Computed values

| Compound | Symmetry | Case | Method | Remark | Migration barrier [eV] |
|---|---|---|---|---|---|
| Ru | P6₃/mmc, #194 | hop of a single Ir impurity into an adjacent Ru vacancy, 2.64 Å jump with fractional vector 0.33, 0.67, 0.5 | DFT (r2SCAN) | not checked against measurements | 2.66 |
| Cu | Fm-3m, #225 | hop of a single Ta impurity into an adjacent Cu vacancy, 2.53 Å jump with fractional vector 0, 0.5, 0.5 | RPBE | not checked against measurements; may depend on the cell's size | 0.56 |
| Mo | Im-3m | jump of one solute Fe atom into a neighboring Mo vacancy, 2.73 Å jump with fractional vector 0.5, 0.5, 0.5 | RPBE | not checked against measurements | 0.76 |